First-principles data

K2TlInAu4I8 (space group P222) by DFT (r2SCAN) (remark: doubtful: the cell and its end members may not have kept one structure) => energy of mixing from KTlAu2I4 and KInAu2I4 in the I222 structure 0.079 meV/atom